Task: estimate the G0W0 from r²SCAN, before the exciton result for TlBaF5 [Pnma].
Answer: computed band gap by G0W0, before the exciton 5.82 eV

Q: What does G0W0 from r²SCAN, before the exciton give for K2NiF4-type Ca2GeO4?
A: The computed band gap by G0W0, before the exciton is 5.86 eV.

Q: What does G0W0 from r²SCAN, before the exciton give for CaBe(CO3)2 [P-42_1m]?
A: The computed band gap by G0W0, before the exciton is 8.94 eV.

Q: What does G0W0 from r²SCAN, before the exciton give for Mg2BeSi3N6 [Pna2_1]?
A: The computed band gap by G0W0, before the exciton is 6.77 eV.

Q: What does G0W0 from r²SCAN, before the exciton give for SrB4O7 [P2_12_12]?
A: The computed band gap by G0W0, before the exciton is 10.80 eV.

Task: estimate the G0W0 from r²SCAN, before the exciton result for SrCdHf2O6 [Cmcm].
Answer: computed band gap by G0W0, before the exciton 5.11 eV

Q: What does G0W0 from r²SCAN, before the exciton give for NaScGeS4 [Pnma]?
A: The computed band gap by G0W0, before the exciton is 3.12 eV.

Task: estimate the G0W0 from r²SCAN, before the exciton result for BeB2O4 [Pc].
Answer: computed band gap by G0W0, before the exciton 11.88 eV

Task: estimate the G0W0 from r²SCAN, before the exciton result for Ag2TeO3 [P2_1/c].
Answer: computed band gap by G0W0, before the exciton 3.36 eV

Q: What does G0W0 from r²SCAN, before the exciton give for AlMoO4F [C2/c]?
A: The computed band gap by G0W0, before the exciton is 6.88 eV.

Task: estimate the G0W0 from r²SCAN, before the exciton result for LaAuO3 [Pnma].
Answer: computed band gap by G0W0, before the exciton 2.69 eV

Q: What does G0W0 from r²SCAN, before the exciton give for Mg4BeSi5F30 [P1]?
A: The computed band gap by G0W0, before the exciton is 13.57 eV.

Q: What does G0W0 from r²SCAN, before the exciton give for CaScSi3O8(OH) [P-1]?
A: The computed band gap by G0W0, before the exciton is 8.94 eV.

Task: estimate the G0W0 from r²SCAN, before the exciton result for Na2NbSbO6 [R3].
Answer: computed band gap by G0W0, before the exciton 5.22 eV

Q: What does G0W0 from r²SCAN, before the exciton give for Rb3K(BF4)4 [P-4m2]?
A: The computed band gap by G0W0, before the exciton is 13.29 eV.

Task: estimate the G0W0 from r²SCAN, before the exciton result for Cs3Sb2Br9 [P-3m1].
Answer: computed band gap by G0W0, before the exciton 3.14 eV